First-principles data

Task: estimate the DFT-LDA result for the Co₃Ni(111) surface [Pm3̄m] (film thickness 6.0 Å).
Answer: work function 5.19 eV

Task: estimate the rev-vdW-DF2 result for a sheet of Hf2Zr2S5Te3 [Pm] (2 layers) (remark: doubtful).
Answer: work function 5.20 eV

Q: What does r²SCAN give for the La₂Sb(001) surface [P4/nmm] (film thickness 9.0 Å)?
A: The work function is 2.02 eV.

Task: estimate the WC result for a (110) slab of Sc₂ZnGa (≈9 Å thick, Ga → In substitution at the outermost Ga sites).
Answer: work function 3.93 eV

Task: estimate the DFT-LDA result for the (110) surface of NiAu2Zn [P4mm] (8.1 Å film).
Answer: work function 5.22 eV

Task: estimate the r²SCAN result for the Zr₂PdZn₂(100) surface [P4/mbm] (film thickness 10.0 Å).
Answer: work function 3.47 eV

Q: What does GGA-PBEsol give for the Zr₂ZnAl(010) surface [Amm2] (film thickness 10.1 Å)?
A: The work function is 3.39 eV.

Task: estimate the HSE12 result for the (10-10) surface of TiNbNi2Zn2 [P-3m1] (14.7 Å film).
Answer: work function 4.72 eV

Q: What does DFT-LDA give for the C40 TiSi₂(0001) surface [P6₂22] (film thickness 10.9 Å)?
A: The work function is 3.93 eV.
Experimentally, TiSi2 (Fddd) has a work function of 4 eV.

Task: estimate the r2SCAN+SOC result for the (10-10) surface of CaLa2Te3 [P-3m1] (11.7 Å film).
Answer: work function 3.19 eV

Q: What does HSE give for the Nb₂CN(112̄0) surface [P3m1] (film thickness 6.2 Å)?
A: The work function is 3.79 eV.

Task: estimate the GGA-PBEsol result for the YAg₈(110) surface [I4/mmm] (film thickness 6.2 Å).
Answer: work function 4.39 eV